{"formula": "Co2Pt2NiAl5", "sg": "Amm2", "xc": "HSE06 hybrid DFT", "volume [Å³/atom]": 12.9}
{"formula": "Ta2Pt4Ni3", "case": "slab cut parallel to the (001) plane, ~8 Å thick, indexed on the ordered crystal's axes", "xc": "HSE06 hybrid DFT", "work function [eV]": 4.80}
{"formula": "monoclinic Al8P2As3Sb3", "sg": "Cm", "case": "neutral arsenic vacancy (V_As) (site 2 of 3), pure-element reservoirs, 32-atom supercell", "xc": "AM05", "remark": "doubtful: it includes the strain energy of another functional's geometry", "defect formation energy [eV]": 3.63}
{"formula": "(001) tetragonal HfTaSi surface", "sg": "I4/mmm", "case": "14.5 Å thick", "xc": "TASK", "work function [eV]": 2.60}